D019 Co₃Mo [P6₃/mmc], W_Mo, 1-in-6 replacement by SevenNet-0 (machine-learned potential) → substitution energy -0.2 eV
monoclinic Mn₂MgCl₆ [C2/m] by SevenNet-0 (machine-learned potential) (remark: not the ground state; doubtful: it includes the strain energy of another functional's geometry) → energy of formation -1.4 eV/atom
tetragonal Cr₄Mo [I4/m], neutral v_Cr, in the molybdenum-rich limit, using a cell of 25 atoms by r²SCAN+SOC (remark: doubtful: it includes the strain energy of another functional's geometry) → defect formation energy 3.1 eV
trigonal Au₃Pt₂Y₃ [P31m] by r²SCAN+SOC → density of states within about 0.4 eV of the Fermi level 0.532 states/eV per atom
tetragonal HgInPd₁₀Se₂ [I4/mmm] by MS-B86bl → density of states within about 0.4 eV of the Fermi level 0.361 states/eV per atom
VWCr2 [Fm-3m] by DFT-r2SCAN → density of states within about 0.2 eV of the Fermi level 0.544 states/eV per atom, mean Fermi velocity 5.171 10⁵ m/s
monoclinic In₇P₂Sb₅ [Cm] by DFT-r2SCAN → lattice constant a 7.807 Å, lattice constant b 4.507 Å, lattice constant c 25.92 Å
monoclinic copper germanium selenide (Cu₂GeSe₃) [Cm] by DFT-PBEsol → lattice constant a 6.767 Å, lattice constant b 11.66 Å, lattice constant c 3.974 Å
CsI2F [P4/mmm] by mTASK → mean electron mass 0.42 m_e
tetragonal Hg₂BeCdTe₄ [I4̄2m] by WC (remark: doubtful: it includes the strain energy of another functional's geometry) → energy of formation -0.2 eV/atom
cubic AlPtRhMn [F4̄3m], (110) surface, 8.6 Å thick layer by PBEsol+DMFT → largest lasting moment of a d shell in the paramagnet 4.079 μB, largest instantaneous moment of a d shell 4.161 μB
trigonal Sn₄Ni₃Pt₂ [P3m1], (112̄0) surface, 4.2 Å thick layer by DFT-HSE06 → work function 4.5 eV
Pd₂Cr₃, (110) thin film, ca. 8 Å thick, outermost chromium exchanged for vanadium by vdW-DF-C09 → density of states within about 0.2 eV of the Fermi level 0.951 states/eV per atom
Li3BrI2 [Imm2] by DFT-PBEsol (remark: without LO-TO splitting) → top optical phonon 336 cm-1
B2 AlPd, Ga_Pd, 6.25% Ga doping by DFT (LDA) → density of states within about 0.4 eV of the Fermi level 0.306 states/eV per atom
monoclinic AlIn₃Se₆ [Cm], Zr_In (4-fold site), 1-in-12 replacement by r²SCAN+D3(BJ) → substitution energy -2.1 eV
rhombohedral Ga₃InSb₄ [R3m], neutral v_Sb (site 5 of 8), relative to the pure elements, supercell of 48 atoms by DFT (LDA) (remark: doubtful: it includes the strain energy of another functional's geometry) → defect formation energy 2.1 eV
tetragonal double perovskite AuAgCs₂Cl₆, (100) surface, 3.6 Å thick layer by DFT-PBEsol → surface energy 0.1 J/m2
elpasolite CrNaK₂F₆, (110) surface, 8.8 Å thick layer by r²SCAN+rVV10 → largest spin moment on one atom 2.539 μB
hexagonal Cu₆Mg₆Ca [P6/mmm], neutral v_Mg (12-fold site), relative to the pure elements, supercell of 39 atoms by MACE-MPA-0 (machine-learned potential) → defect formation energy 0.3 eV
orthorhombic Mg₂CaS₃ [Immm], (010) surface, 8.1 Å thick layer by SCAN+rVV10 (remark: doubtful: it includes the strain energy of another functional's geometry) → surface energy 0.6 J/m2
monoclinic Nb₂ZrMgO₈ [P2], neutral v_O (site 3 of 4), relative to the pure elements, supercell of 48 atoms by vdW-DF-C09 (remark: doubtful: it includes the strain energy of another functional's geometry) → defect formation energy 7.1 eV
SrIrRhO6 [P312], neutral H interstitial, 27-atom cell by DFT-r2SCAN → density of states within about 0.4 eV of the Fermi level 0.386 states/eV per atom, spin polarisation near the Fermi level 7.77 %, net spin moment of the cell 7.049 μB, largest spin moment on one atom 0.992 μB
monoclinic SiSSe [P2₁/c], 2D sheet, 3-layer stack by HISS (remark: doubtful: the cell may not be fully relaxed) → computed smallest direct gap 4.432 eV
monoclinic BiInS₂ [C2/m], (010) surface, 7.4 Å thick layer by DFT (LDA) (remark: doubtful: it includes the strain energy of another functional's geometry) → surface energy 0.4 J/m2
hexagonal Sn₃Mg₆Sr₂ [P6̄2m] by DFT-r2SCAN → computed band gap 0.0 eV
orthorhombic AgNa₂P [Cmcm], Ca_Na, 1-in-16 replacement by r²SCAN+rVV10 → substitution energy -0.5 eV
cubic Fe₅Si₃ [Im3̄m] by mBEEF → net moment 0.5 μB/atom; vs observed: Fe5Si3 (D8_8 (Mn5Si3 type), P63/mcm): saturation moment per atom = 0.606 μB (0 K)
tetragonal RuNb₈ [I4/mmm], (101) surface, 9.2 Å thick layer by DFT-r2SCAN → surface energy 2.6 J/m2
cubic NaFr₂AsBr₆ [Fm3̄m], (110) surface, 15.6 Å thick layer by r²SCAN+D3(BJ)+SOC (remark: doubtful: it includes the strain energy of another functional's geometry) → surface energy 0.2 J/m2
rhombohedral Ni₃Ir₂ [R3̄m], (101̄1) surface, 6.8 Å thick layer by DFT (LDA) (remark: doubtful: it includes the strain energy of another functional's geometry) → surface energy 3.4 J/m2
BaMg2 [P63/mmc], (10-10) surface, 17.0 Å film by DFT-PBEsol → computed band gap 0.0 eV